Simulation summary

crystal; system; method; remark; mean static permittivity; static permittivity along a; static permittivity along b; static permittivity along c
rutile-phase TiO2 containing 1 Al and 1 P in place of Ti atoms per 8 formula units; stress-free P1 phase, most stable arrangement tested, ideal rutile frame with a ≤ b, single-domain state at fixed strain and 0 K; LDA; "the same calculation in r2SCAN+rVV10 missed its lab check; the cell is polar, so this may be a frozen ferroelectric's response; undoped rutile TiO2 comes out much too soft"; 41.7; 33.9; 40.9; 50.5